DFT results

isolated slab with 6 metal-atom layers built from bulk ferroelectric Pca21 Hf0.5Zr0.5O2 in the (001) orientation, polar axis c, Hf and Zr in alternate planes, 1×2 cell, with 2 × (OH⁻ added on the positive face and H⁺ added on the negative face), doped with 2 In for Hf and 1 O vacancy per 53 Å² cell, dopants in the outermost cation layer at the polarization's positive face by LDA on r2SCAN+rVV10 geometries (remark: not checked against measurements; includes a lasting rearrangement of the host) → solution energy (taking up bixbyite In2O3 and giving off monoclinic HfO2) -0.003 eV per In
(10-10)-cut slab of B4 (wurtzite, P63mc) GaN with 6 cationic layers and vacuum on both sides, 2×1 cell, bare, doped with 1 In for Ga per 33 Å² cell, dopants in the middle layers by r2SCAN on r2SCAN+rVV10 geometries (remark: not checked against measurements) → solution energy (taking up wurtzite InN and giving off wurtzite GaN) 0.381 eV per In, magnitude of the change on doping in the vacuum-level step 0.10 eV